{"compound": "GePSeS2", "space_group": "P21/c", "method": "r²SCAN", "ion-clamped dielectric constant": 7.21}
{"compound": "LiCdGaF₆", "space_group": "P-31c, no. 163", "method": "a symmetry test for polarity (on r²SCAN's structure)", "intrinsic ferroelectric switching field Esw [MV/cm]": 0.0}